Computed values

When Ba2SrCaS4 in Cmmm is calculated with GAM, the longitudinal speed of sound in a polycrystal is 4.718 km/s, the transverse speed of sound in a polycrystal is 2.757 km/s and the elastic Debye temperature is 291.9 K.

When triclinic Pt2Te2Se5S3 in P1, #1 is calculated with rVV10, the longitudinal speed of sound in a polycrystal is 2.909 km/s, the transverse speed of sound in a polycrystal is 1.558 km/s and the elastic Debye temperature is 179.4 K.

When C15b HfNi5 is calculated with PET-OMat-S (machine-learned potential), the longitudinal speed of sound in a polycrystal is 5.425 km/s, the transverse speed of sound in a polycrystal is 2.914 km/s and the elastic Debye temperature is 419.9 K.

We ran PET-OMat-S (machine-learned potential) on cubic ordered Mg2Si0.25Sn0.75 in Pm-3m, #221 and found that its longitudinal speed of sound in a polycrystal is 4.970 km/s, its transverse speed of sound in a polycrystal is 2.869 km/s and its elastic Debye temperature is 324.1 K.

We ran DFT-PBEsol on orthorhombic NbMoW2 in Imm2, #44 and found that its longitudinal speed of sound in a polycrystal is 5.523 km/s, its transverse speed of sound in a polycrystal is 2.930 km/s and its elastic Debye temperature is 387.1 K.

When monoclinic SnSi2Ge6C in Cm, #8 is calculated with DFT-PBEsol, the longitudinal speed of sound in a polycrystal is 5.428 km/s, the transverse speed of sound in a polycrystal is 3.216 km/s and the elastic Debye temperature is 386.4 K.

When monoclinic Co3NiB4 in Pm, #6 is calculated with DFT-PBEsol, the longitudinal speed of sound in a polycrystal is 8.182 km/s, the transverse speed of sound in a polycrystal is 4.349 km/s and the elastic Debye temperature is 735.6 K.

When VMo3 in Fm-3m is calculated with PET-OMat-S (machine-learned potential), the longitudinal speed of sound in a polycrystal is 6.225 km/s, the transverse speed of sound in a polycrystal is 3.153 km/s and the elastic Debye temperature is 425.3 K.